Crystal, Case, Functional, Remark, log10 of the rate constant in s⁻¹ at 300 °C, log10 of the rate constant in s⁻¹ at 400 °C, log10 of the rate constant in s⁻¹ at 500 °C
"H-covered Ge(110) surface, apart from the reacting sites", "reaction F* + H* → HF(g) (recombinative desorption) at two bonded surface atoms (Ge-F and Ge-H), 1.36 nm² surface cell", transition-state theory on RPBE//r2SCAN+rVV10, r2SCAN+rVV10 missed its lab check on barriers, -3.7, -1.2, 0.7